Simulation summary

[r²SCAN+rVV10] a-Ca14.5Al13.3Si12.5O59.6 (remark: a learned potential made the glass; this method failed its lab check; its conductivities tend to be low): thermal conductivity at 300 K from Allen-Feldman theory = 0.910 W/mK, thermal diffusivity D at T = 300 K = 0.432 mm²/s